Computed values

When the addition MoOF4(g) + NH3(g) → Mo(NH2)(OH)F4(g) is calculated with CCSD(T)//ωB97X-D3(BJ) (ωB97X-V for some structures) (remark: not checked against measurements; its basis overbinds saddles with such heavy atoms, so the barrier is probably too low), the enthalpy of activation at 298 K (singlet pathway, from separated reactants) is 154.5 kJ mol⁻¹.

When the gas-phase reaction Ti(CH3CH(CH3)O)4 → TiH(CH3CH(CH3)O)3 + CH3C(CH3)O is calculated with r2SCAN+rVV10//PBE0-D3(BJ) (remark: the same calculation in ωB97M-V missed its lab check on main-group barriers; the saddle lies below the separated products), the one-step enthalpy of activation, 298 K is 185.3 kJ mol⁻¹.

We ran PW6B95-D3(BJ)//ωB97X-D3(BJ) on the gas-phase protolysis WH2Cp2 + HCOOH → WH2(HCOO)Cp + CpH (remark: the same calculation in ωB97M-V missed its lab check on activation energies; the saddle lies below the separated products) and found that its enthalpy of activation at 298 K (singlet pathway, from separated reactants) is 125.9 kJ mol⁻¹.

We ran CCSD(T)//PBE0-D3(BJ) on the gas-phase reaction B(OEt)3 + H2O → B(OH)(OEt)2 + EtOH (remark: not checked against measurements; the barrier from the reactants' complex may be much higher) and found that its single-step enthalpy barrier at 298 K from separated reactants is 95.7 kJ mol⁻¹.

We ran r2SCAN-D4//PBE0-D3(BJ) on the gas-phase reaction Co(iPr-amd)2 + NH3 → Co(NH2)(iPr-amd) + HiPr-amd (iPr-amd: N,N'-diisopropylacetamidinato) (remark: not checked against measurements; the saddle lies below the separated products; the reactants first form a complex; the barrier from the reactants' complex may be much higher) and found that its single-step enthalpy barrier at 298 K from separated reactants is -23.6 kJ mol⁻¹.

When the gas-phase oxidative addition Ru(PhEt) + NH3 → RuH(PhEt)(NH2) (PhEt: ethylbenzene) is calculated with PBE0-D3(BJ)//ωB97X-D3(BJ) (ωB97X-V for some structures) (remark: the same calculation in ωB97M-V missed its lab check on activation energies), the enthalpy of activation at 298 K (singlet pathway, from separated reactants) is 12.5 kJ mol⁻¹.

When the gas-phase reaction Hf(NEt2)(OMe)3 → HfH(OMe)3 + EtN=CHMe is calculated with ωB97M(2)//PBE0-D3(BJ) (remark: not checked against measurements; the saddle lies below the separated products), the Δ‡H at 298 K (one step) is 162.0 kJ mol⁻¹.

When the gas-phase reaction SiHMe(OEt)2 + HF → SiMeF(OEt)2 + H2 is calculated with CCSD(T)//PBE0-D3(BJ) (remark: not checked against measurements; the barrier from the reactants' complex may be much higher), the single-step enthalpy barrier at 298 K from separated reactants is 106.9 kJ mol⁻¹.